CsPbCl2F [#123] by DFT (r2SCAN) → volume 31.7 Å³/atom